{"formula": "Ti5Ir3", "sg": "Im-3m", "xc": "HSE12s", "isotropic Poisson ratio (VRH)": 0.351, "v_L (polycrystal) [km/s]": 5.313, "speed of sound (shear waves, polycrystal) [km/s]": 2.547, "θ_D from the mean sound velocity [K]": 347.6}
{"formula": "Ba5B3O9F", "sg": "Cm", "xc": "DFT-r2SCAN", "crystal density [g/cc]": 4.681, "average nearest-neighbor distance ⟨d_NN⟩ [angstrom]": 1.802, "unit cell dimension a [angstrom]": 8.890, "cell parameter along the b axis [angstrom]": 17.39, "c-axis length [angstrom]": 4.142, "angle β between the conventional lattice vectors a and c [deg]": 102.3}
{"formula": "SnTiS2Se2", "sg": "P-3m1", "xc": "HSE06+D3", "theoretical electronic band gap [eV]": 0.81}
{"formula": "Tl2HfCl4Br2", "sg": "C2/m", "xc": "PET-OMat-S (machine-learned potential)", "heat of formation [eV/atom]": -1.62}
{"formula": "CuRh2NbTi", "sg": "Ama2", "case": "cell parameters taken from TiNbCo2Cu", "xc": "DFT-HSE06", "density of electronic states g(E) within roughly 0.4 eV on either side of the Fermi level [states/eV per atom]": 0.501}
{"formula": "La2ZrSn2", "sg": "Immm", "xc": "r2SCAN+D3(BJ)-ATM", "heat of formation [eV/atom]": -0.68}
{"formula": "BiSnCu2", "sg": "P-6m2", "xc": "N12", "remark": "doubtful: it includes the strain energy of another functional's geometry", "energy per atom referenced to the P-3m1-ordered phase with 50% unlike pairs [meV per atom]": 0.019}
{"formula": "PtSrCl6", "sg": "R-3m", "xc": "TASK", "remark": "doubtful", "electron effective mass m* [m₀]": 0.44}
{"formula": "BaAs2O6", "sg": "C2/c", "case": "-0.75% uniaxial strain along [001]", "xc": "DFT-HSE06", "theoretical electronic band gap [eV]": 5.06}
{"formula": "iridium diboride", "sg": "Pmmn", "xc": "DFT (LDA)", "density of electronic states g(E) within roughly 0.2 eV on either side of the Fermi level [states/eV per atom]": 0.271}
{"formula": "NiAg3Cu4", "sg": "Pmm2", "xc": "PET-OMat-S (machine-learned potential)", "Hill-averaged shear modulus G_H [GPa]": 31.40, "Young's modulus E in the Hill approximation [GPa]": 86.76, "isotropic Poisson ratio (VRH)": 0.382, "v_L (polycrystal) [km/s]": 4.153, "speed of sound (shear waves, polycrystal) [km/s]": 1.817, "θ_D from the mean sound velocity [K]": 254.1}
{"formula": "phenacite-type trigermanium tetranitride", "xc": "DFT-HSE06", "theoretical minimum vertical band gap [eV]": 3.837}